Formula & Space group & System & Functional & Remark & Result \\
\hline
As2STe2 & - & sheet & MACE-MPA-0 (machine-learned potential) & - & lowest Γ-point phonon frequency excluding acoustic modes (imaginary reported as negative) -71.05 cm-1 \\
CoPdSi₄ & P4/mmm, #123 & - & DFT-PBEsol & - & density 5.465 g/cm^3; average nearest-neighbour interatomic distance 2.344 Å; cell length a 3.808 Å; lattice constant c 5.819 Å; average of the 8 shortest interatomic distances from the Pd site 2.481 Å \\
Cs4Ni6AuPb2 & R-3m & - & DFT-PBE & - & largest on-site spin moment 0.620 Bohr magnetons \\
NbWO5 & Pmc21 & - & DFT-PBEsol & - & N(E) within ~0.4 eV of EF 0.270 states/eV per atom \\
PtZn & P6₃/mmc, #194 & - & DFT (LDA) & - & mean carrier speed at the Fermi energy 5.385 10⁵ m/s \\
FeLa₂BiO₆ & R3̄, #148 & +1.6% strain along [11̄00], no Poisson relaxation & DFT (r2SCAN) & - & total magnetic moment per atom 0.50 μB/atom \\
ordered Hg₀.₅Zn₀.₅Te & P6₃mc, #186 & - & PET-OMat-S (machine-learned potential) & - & B0 38 GPa \\
HfZrTiSiO₈ & P2, #3 & +2% (100) biaxial strain & DFT (r2SCAN) & doubtful & hole eff. mass (directional harmonic avg.) 2.861 m0 \\